Calculated properties

Formula  System  Method  Remark  Result
O vacancy in an a-Ta$_{2}$O$_{5}$ stack contacted on both sides by TiN(001) electrodes  2.1 Å from the electrode's outer plane at interface 1, at a site bonded to 2 Ta + 1 Ti, 8.6×10¹³ per cm²  PBEsol  one site in one model; not checked against measurements  defect formation energy at the electrode Fermi level, referenced to O$_{2}$ molecules 5.65 eV; E(O in the electrode on an inner N site, that N displaced towards or into the interface) − E(O at this site) 6.07 eV; E$_{scav}$(O), this site → pre-existing V_N in the electrode (negative = exothermic) 1.27 eV; E(O moved to nearer interface) − E(O at this site) 2.62 eV
interstitial N in a stack of amorphous HfO2 between TiN(111) electrodes with 5.2 more O per nm²  1.6 Å from the electrode's outer plane at interface 1, 8.6×10¹³ per cm²  PBEsol  one site in one model; the defect moves or rebonds away from this site; includes a wider rearrangement of the stack; not checked against measurements  defect formation energy at the electrode Fermi level, referenced to N$_{2}$ molecules -3.43 eV
B_i defect in an MIM stack, Mo(110)/a-Al$_{2}$O$_{3}$/Mo(110)  1.6 Å from the electrode's outer plane at interface 1, 8.9×10¹³ per cm²  r²SCAN  one site in one model; includes a wider rearrangement of the stack; not checked against measurements  formation energy at the electrode's Fermi level (against α-rhombohedral B) -0.09 eV
O vacancy in an a-HfO$_{2}$ stack contacted on both sides by TaN(001) electrodes  3.8 Å from the electrode's outer plane at interface 1, in the amorphous HfO2, at a site bonded to 3 Hf, 8.0×10¹³ per cm²  LAK  one site in one model; not checked against measurements  defect formation energy at the electrode Fermi level, referenced to O$_{2}$ molecules 5.97 eV; ΔE$_{scav}$ for O from this site to an interstitial position in the bulk-like part of the electrode (< 0 favourable) 4.86 eV; E$_{scav}$(O), this site → pre-existing V_N in the electrode (negative = exothermic) 4.57 eV; E(O moved to nearer interface) − E(O at this site) 0.69 eV
interstitial H in a stack of monoclinic HfO2(010) between W(110) electrodes with 5.6 more O per nm²  10.4 Å from the electrode's outer plane at interface 1, in the monoclinic HfO2, 9.4×10¹³ per cm²  r²SCAN  one site in one model; only one void was searched; not checked against measurements  defect formation energy at the electrode Fermi level, referenced to H$_{2}$ molecules 1.43 eV
C on O's site in a stack of amorphous HfO2 between Ru(0001) electrodes  1.3 Å from the electrode's outer plane at interface 1, at a site bonded to 3 Hf + 1 Ru, 10.5×10¹³ per cm²  r²SCAN  one site in one model; the defect moves or rebonds away from this site; includes another atom's leaving its site; includes a wider rearrangement of the stack; not checked against measurements  ΔE$_{form}$ (Fermi level of the electrode, bulk graphite and O$_{2}$ molecule references) 3.75 eV
O_i defect in an MIM stack, Ru(0001)/a-Al$_{2}$O$_{3}$/Ru(0001)  8.3 Å from the electrode's outer plane at interface 1, in the amorphous Al2O3, 10.5×10¹³ per cm²  LAK  one site in one model; includes a wider rearrangement of the stack; a lone defect's would differ; far spins add noise; only one void was searched; not checked against measurements  defect formation energy at the electrode Fermi level, referenced to O$_{2}$ molecules -2.48 eV
F substituting for C in a Ti$_{3}$AlC(001)/monoclinic HfO$_{2}$(001)/Ti$_{3}$AlC(001) stack  2.1 Å inside the electrode from interface 1, at a site bonded to 6 Ti, 7.5×10¹³ per cm²  LAK  one site in one model; includes a wider rearrangement of the stack; far spins add noise; not checked against measurements  formation energy at the electrode's Fermi level (against F2 molecules and graphite) -1.59 eV
an O vacancy in a stack of monoclinic HfO2(010) between Mo(110) electrodes with 5.6 more O per nm²  9.4 Å from the electrode's outer plane at interface 1, in the monoclinic HfO2, at a site bonded to 4 Hf, 9.4×10¹³ per cm²  LAK  one site in one model; not checked against measurements  defect formation energy at the electrode Fermi level, referenced to O$_{2}$ molecules 6.69 eV; ΔE$_{scav}$ for O from this site to an interstitial position in the bulk-like part of the electrode (< 0 favourable) 6.02 eV; E(O moved to nearer interface) − E(O at this site) 2.87 eV
O vacancy in an W(110)/amorphous SiO$_{2}$/W(110) stack with 1.8 more O per nm²  8.0 Å from the electrode's outer plane at interface 2, in the amorphous SiO2, at a site bonded to 2 Si, 8.8×10¹³ per cm²  LAK  one site in one model; includes a wider rearrangement of the stack; not checked against measurements  defect formation energy at the electrode Fermi level, referenced to O$_{2}$ molecules 5.80 eV; ΔE$_{scav}$ for O from this site to an interstitial position in the bulk-like part of the electrode (< 0 favourable) 6.51 eV; E(O moved to nearer interface) − E(O at this site) 1.75 eV
interstitial B in a stack of orthorhombic Hf0.5Zr0.5O2 between TiN(111) electrodes with 5.6 more O per nm²  1.6 Å from the electrode's outer plane at interface 1, 6.3×10¹³ per cm²  HSE06  one site in one model; the defect moves or rebonds away from this site; run without spin; not checked against measurements  formation energy at the electrode's Fermi level (against α-rhombohedral B) 0.83 eV
interstitial O in a stack of amorphous SiO2 between TiN(001) electrodes with 1.7 more O per nm²  2.0 Å from the electrode's outer plane at interface 1, 8.6×10¹³ per cm²  PBEsol  one site in one model; not checked against measurements  defect formation energy at the electrode Fermi level, referenced to O$_{2}$ molecules -3.72 eV
interstitial O in a W(001)/orthorhombic Hf$_{0.5}$Zr$_{0.5}$O$_{2}$/W(001) stack  6.6 Å from the electrode's outer plane at interface 1, in the orthorhombic Hf0.5Zr0.5O2, 7.5×10¹³ per cm²  HSE06  one site in one model; the defect moves or rebonds away from this site; includes a wider rearrangement of the stack; only one void was searched; not checked against measurements  defect formation energy at the electrode Fermi level, referenced to O$_{2}$ molecules -4.73 eV
Al on Si's site in a stack of amorphous SiO2 between TaN(001) electrodes with 4.0 more O per nm²  9.5 Å from the electrode's outer plane at interface 1, in the amorphous SiO2, at a site bonded to 4 O, 8.0×10¹³ per cm²  r²SCAN  one site in one model; includes another atom's leaving its site; includes a wider rearrangement of the stack; a lone defect's would differ; not checked against measurements  formation energy at the electrode's Fermi level (against fcc Al and Si) -0.09 eV
O vacancy in a TaC(001)/monoclinic HfO$_{2}$(001)/TaC(001) stack  2.1 Å from the electrode's outer plane at interface 1, at a site bonded to 2 Hf + 1 Ta, 7.5×10¹³ per cm²  HSE06  one site in one model; includes another atom's leaving its site; not checked against measurements  defect formation energy at the electrode Fermi level, referenced to O$_{2}$ molecules 4.84 eV; ΔE$_{scav}$ for O from this site to an interstitial position in the bulk-like part of the electrode (< 0 favourable) 6.32 eV; E$_{scav}$(O), this site → pre-existing V_C in the electrode (negative = exothermic) 2.55 eV; E(O moved to nearer interface) − E(O at this site) 1.22 eV
interstitial O in a stack of amorphous HfO2 and amorphous SiO2 between TiN(001) electrodes with 1.7 more O per nm²  2.0 Å from the electrode's outer plane at interface 2 (with the amorphous SiO2), 8.6×10¹³ per cm²  PBEsol  one site in one model; not checked against measurements  defect formation energy at the electrode Fermi level, referenced to O$_{2}$ molecules -2.19 eV
an O vacancy in a stack of monoclinic ZrO2(010) between TiN(001) electrodes  2.0 Å from the electrode's outer plane at interface 1, at a site bonded to 1 Ti + 2 Zr, 9.2×10¹³ per cm²  PBEsol  one site in one model; not checked against measurements  defect formation energy at the electrode Fermi level, referenced to O$_{2}$ molecules 5.85 eV; E$_{scav}$(O), this site → pre-existing V_N in the electrode (negative = exothermic) 1.60 eV; E(O moved to nearer interface) − E(O at this site) 0.80 eV
Cl_O substitution in the Ru(0001)/amorphous SiO$_{2}$/Ru(0001) sandwich containing 1.1 extra O per nm²  2.1 Å from the electrode's outer plane at interface 1, at a site bonded to 1 Ru + 1 Si, 10.5×10¹³ per cm²  HSE06  one site in one model; the defect moves or rebonds away from this site; run without spin; not checked against measurements  formation energy with E$_{F}$ at the electrode Fermi level, relative to Cl$_{2}$ and O$_{2}$ molecules 1.07 eV
interstitial H in a TiN(001)/a-Al$_{2}$O$_{3}$/TiN(001) stack  7.4 Å from the electrode's outer plane at interface 1, in the amorphous Al2O3, 8.6×10¹³ per cm²  HSE06  one site in one model; includes a wider rearrangement of the stack; far spins add noise; only one void was searched; not checked against measurements  defect formation energy at the electrode Fermi level, referenced to H$_{2}$ molecules -0.25 eV
O_i defect in an MIM stack, Pt(111)/a-ZrO$_{2}$/Pt(111)  0.9 Å from the electrode's outer plane at interface 2, 9.9×10¹³ per cm²  PBEsol  one site in one model; not checked against measurements  defect formation energy at the electrode Fermi level, referenced to O$_{2}$ molecules -1.37 eV
O vacancy in an Mo(110)/amorphous SiO$_{2}$/Mo(110) stack with 1.8 more O per nm²  1.6 Å from the electrode's outer plane at interface 2, at a site bonded to 3 Mo + 1 Si, 8.9×10¹³ per cm²  PBEsol  one site in one model; only metastable here; includes a wider rearrangement of the stack; not checked against measurements  defect formation energy at the electrode Fermi level, referenced to O$_{2}$ molecules 4.08 eV; ΔE$_{scav}$ for O from this site to an interstitial position in the bulk-like part of the electrode (< 0 favourable) 3.15 eV
F_i defect in an MIM stack, Pt(111)/a-HfO$_{2}$/Pt(111)  1.9 Å from the electrode's outer plane at interface 1, 9.9×10¹³ per cm²  LAK  one site in one model; only metastable here; run without spin; not checked against measurements  defect formation energy at the electrode Fermi level, referenced to F$_{2}$ molecules -2.62 eV
interstitial O in a stack of amorphous Al2O3 between TaN(001) electrodes  1.8 Å from the electrode's outer plane at interface 2, 8.0×10¹³ per cm²  r²SCAN  one site in one model; not checked against measurements  defect formation energy at the electrode Fermi level, referenced to O$_{2}$ molecules -5.56 eV